Simulation summary

With MEAM (force field), we obtain for the (110) surface of Fe2CoNi4 [I4/mmm] (7.0 Å film) a surface energy of 2.06 J/m².
With hybrid DFT (HSE06), we obtain for the point defect Mg_In in InCrO2 [R-3m] (1/7 substitution) a substitution energy of -0.72 eV.
Calculations on the point defect As_Se (site 4 of 5) in Zr2Pt3Se10 [P-3m1] (1/30 substitution) with r2SCAN+rVV10 yield a density of states within about 0.4 eV of the Fermi level of 0.143 states/eV per atom.
Calculations on the neutral point defect Va_Rh in MgRh2Ga4 [P42/mnm] (28-atom supercell) with DFT (r2SCAN) yield a density of states within about 0.4 eV of the Fermi level of 0.352 states/eV per atom.
In experiments on SnO (P4/nmm), the ionisation energy is 4.65 eV (film, p-type, measured in air, photoelectron spectroscopy in air). Calculations on a sheet of alpha-SnO [P4/nmm] (3 layers) with DFT (r2SCAN) yield an ionization potential of 4.39 eV.
With DFT (PBEsol), we obtain for Na3Cu3P2Se4S4 [P1] a mean electron mass of 0.25 electron masses.
Calculations on LaRhPF [P4/nmm] with DFT (PBEsol) yield a lowest optical phonon at the zone centre (negative if imaginary) of 92.04 cm⁻¹.
Calculations on the (10-10) facet of Sr3AuIn3Ge2 [P-62m] (film thickness 6.5 Å) with hybrid DFT (HSE06) yield a calculated band gap of 0.00 eV.
With GW (G0W0 from r2SCAN), we obtain for V substituting for P (site 1 of 5) in BeP2 [C2/c] (1 in 16) a calculated widest gap near the Fermi level of 0.359 eV and a calculated gap between filled and empty levels of 0.359 eV.
With LDA (VWN), we obtain for HfTa [Pm-3m] (remark: doubtful: it includes the strain energy of another functional's geometry) an energy of mixing from Ta and Hf in the Im-3m structure of 95.89 meV/atom.
With hybrid DFT (HSE06), we obtain for Ta9VMo6 [Cm] (far configuration) a density of states within about 0.4 eV of the Fermi level of 0.752 states/eV per atom.
With SCAN, we obtain for the neutral point defect Va_Sn in K2SnHfSe4 [P2/m] (32-atom supercell) a calculated widest gap near the Fermi level of 0.438 eV and a calculated gap between filled and empty levels of 0.438 eV.
With DFT-LDA, we obtain for CsGaSe2 [C2/c] (remark: doubtful: it includes the strain energy of another functional's geometry) an energy of formation of -1.03 eV per atom.
With hybrid DFT (HSE06), we obtain for Ni8Ga2Sb [C2/m] a calculated band gap of 0.00 eV.
With DFT (PBEsol), we obtain for the (110) facet of Rb3CrH6 [Fm-3m] (film thickness 9.3 Å) a surface energy of 0.36 J/m².
Calculations on the (110) facet of AuGa [Pnma] (film thickness 9.3 Å) with DFT (r2SCAN) yield a mean distance to the nearest neighbour of 2.551 Å, a distance between the film's outermost nuclei of 8.418 Å and a shortest distance between two atoms of 2.467 Å.
With DFT (PBEsol), we obtain for the point defect La_Ba in Ba2WInO6 [Fm-3m] (1/8 substitution) (remark: doubtful: the average over energy may be far from the value at the Fermi level itself, and can even change the other way) a density of states within about 0.4 eV of the Fermi level of 0.574 states/eV per atom.
With DFT (r2SCAN), we obtain for the (100) facet of In5PAs2Sb2 [Imm2] (film thickness 4.4 Å) an ionization potential of 5.24 eV.
Calculations on the (100) surface of Pt2Ni8Ga [C2/m] (12.3 Å film) with HSEsol (remark: doubtful: it includes the strain energy of another functional's geometry) yield a surface energy of 2.13 J/m².
Calculations on Na6P2SbSe7 [Cm] (intermediate defect pair) with SOGGA11 (remark: doubtful: the moment doesn't fit the electron count, so bands are partly filled on this k-mesh) yield a net spin moment of the cell of 1.069 μB and a largest spin moment on one atom of 0.102 μB.
Calculations on In7P2As4Sb [Cm] with DFT-LDA yield a calculated gap between filled and empty levels of 0.000 eV.
With PET-OMat-S (machine-learned potential), we obtain for the neutral point defect Au_i in ZrAuGe2 [C2/m] (32-atom supercell, referenced to the pure elements) a defect formation energy of 1.60 eV.
With DD-r2SCANH, we obtain for OsCd2C6N6 [P-31m] a calculated widest gap near the Fermi level of 4.909 eV and a calculated gap between filled and empty levels of 4.909 eV.
Calculations on the (100) facet of SrPdRuGe2 [I-4m2] (film thickness 8.4 Å) with DFT (r2SCAN) yield a density of states within about 0.2 eV of the Fermi level of 0.424 states/eV per atom.